Calculated properties

| Compound | Space group | Theory | Result |
|---|---|---|---|
| BaSrAu intermetallic | Pbca | DFT-r2SCAN | electric field gradient V$_{zz}$ at Au -8.00 ×10²¹ V/m²; gold electric field gradient (EFG) asymmetry parameter 0.52; abs(C$_Q$) for Au 106 MHz; highest zero-field quadrupole resonance frequency of the Au nuclei 55.3 MHz |
| CaIrGa3Al | Pmma | DFT-r2SCAN | electric field gradient V$_{zz}$ at Ir 1.93 ×10²¹ V/m²; iridium electric field gradient (EFG) asymmetry parameter 0.78 |
| Y$_3$IrAgAuIn$_3$ | P$\bar{6}$ | DFT-r2SCAN | electric field gradient V$_{zz}$ at Ir 43.5 ×10²¹ V/m²; iridium electric field gradient (EFG) asymmetry parameter 0.00; abs(C$_Q$) for Ir 858 MHz; highest zero-field quadrupole resonance frequency of the Ir nuclei 429 MHz |
| Sr2IrInC | P4/mmm | DFT-r2SCAN | electric field gradient V$_{zz}$ at Ir -77.7 ×10²¹ V/m²; iridium electric field gradient (EFG) asymmetry parameter 0.00 |
| Ba$_2$SrIn$_2$ intermetallic | P$\bar{3}$m1 | DFT-r2SCAN | electric field gradient V$_{zz}$ at In -2.35 ×10²¹ V/m²; abs(C$_Q$) for In 43.9 MHz; highest zero-field quadrupole resonance frequency of the In nuclei 7.32 MHz |
| SrIr$_3$B$_2$ (strontium iridium boride) | P6/mmm | DFT-r2SCAN | electric field gradient V$_{zz}$ at Ir 8.26 ×10²¹ V/m²; iridium electric field gradient (EFG) asymmetry parameter 0.34 |
| Rb3CaHg2F9 | P-3m1 | DFT-r2SCAN | electric field gradient V$_{zz}$ at Hg 0.35 ×10²¹ V/m²; mercury electric field gradient (EFG) asymmetry parameter 0.00 |
| BaSr$_3$Pt intermetallic | Pmn2$_1$ | r²SCAN+rVV10 | electric field gradient V$_{zz}$ at Pt 10.9 ×10²¹ V/m²; platinum electric field gradient (EFG) asymmetry parameter 0.20 |